At the DFT (r2SCAN) level, Ti3RuPd4 [P4/mmm, no. 123] shows an average Bader volume of Ti of 9.4 Å³, an average Bader volume of Ru of 20.5 Å³ and an average Bader volume of Pd of 17.9 Å³.
At the DFT (r2SCAN) level, HfCuAu4 [C2/m, no. 12] shows an average Bader volume of Hf of 12.5 Å³, an average Bader volume of Cu of 12.1 Å³ and an average Bader volume of Au of 19.6 Å³.
At the r²SCAN+rVV10 level, C17H14O2 [Cc, no. 9] shows an average Bader volume of C of 10.7 Å³, an average Bader volume of H of 5.9 Å³ and an average Bader volume of O of 17.9 Å³.
At the DFT (r2SCAN) level, LaPd2Sb2 [I4/mmm, no. 139] shows an average Bader volume of La of 23.9 Å³, an average Bader volume of Pd of 20.6 Å³ and an average Bader volume of Sb of 25.1 Å³.
According to r²SCAN+U, PbCu3V2O8Cl2 [Ibam] has an average Bader volume of Pb of 21.6 Å³, an average Bader volume of Cu of 10.1 Å³, an average Bader volume of V of 7.4 Å³, an average Bader volume of O of 13.9 Å³ and an average Bader volume of Cl of 27.1 Å³.
At the DFT (r2SCAN) level, Au4GaBi2Sb [P2/m, no. 10] shows an average Bader volume of Au of 24.6 Å³, an average Bader volume of Ga of 14.9 Å³, an average Bader volume of Bi of 25.1 Å³ and an average Bader volume of Sb of 21.7 Å³.
At the r²SCAN+rVV10 level, C10H10Br8N2Sn [P-1] shows an average Bader volume of N of 13.3 Å³, an average Bader volume of H of 5.1 Å³, an average Bader volume of Sn of 14.6 Å³, an average Bader volume of C of 10.3 Å³ and an average Bader volume of Br of 37.1 Å³.
According to r²SCAN+rVV10, V2O5 [P21/c] has an average Bader volume of V of 7.1 Å³ and an average Bader volume of O of 14.3 Å³.
At the DFT (r2SCAN) level, LaRuSi [P4/nmm] shows an average Bader volume of La of 26.1 Å³, an average Bader volume of Ru of 18.7 Å³ and an average Bader volume of Si of 20.1 Å³.
According to DFT (r2SCAN), LaNiSn3 [Pmn2_1, no. 31] has an average Bader volume of La of 23.4 Å³, an average Bader volume of Ni of 16.4 Å³ and an average Bader volume of Sn of 27.2 Å³.
According to DFT (r2SCAN), CoRuSi [P4/nmm] has an average Bader volume of Co of 10.2 Å³, an average Bader volume of Ru of 15.9 Å³ and an average Bader volume of Si of 10.4 Å³.
According to DFT (r2SCAN), ZrRhPdIn [F-43m, no. 216] has an average Bader volume of Zr of 13.3 Å³, an average Bader volume of Rh of 20.4 Å³, an average Bader volume of Pd of 19.2 Å³ and an average Bader volume of In of 16.8 Å³.
At the DFT (r2SCAN) level, Ca3Pt4Al4 [I-43m] shows an average Bader volume of Ca of 14.8 Å³, an average Bader volume of Pt of 38.6 Å³ and an average Bader volume of Al of 7.4 Å³.
At the r²SCAN+rVV10 level, C5H5N9O6 [P-1, no. 2] shows an average Bader volume of C of 8.0 Å³, an average Bader volume of H of 3.3 Å³, an average Bader volume of O of 15.6 Å³ and an average Bader volume of N of 11.0 Å³.
At the DFT (r2SCAN) level, MgPtIn2 [Cmcm, no. 63] shows an average Bader volume of Mg of 7.3 Å³, an average Bader volume of Pt of 30.1 Å³ and an average Bader volume of In of 22.7 Å³.
According to DFT (r2SCAN), CrMnFeSi [F-43m, no. 216] has an average Bader volume of Cr of 9.3 Å³, an average Bader volume of Mn of 10.8 Å³, an average Bader volume of Fe of 11.2 Å³ and an average Bader volume of Si of 11.9 Å³.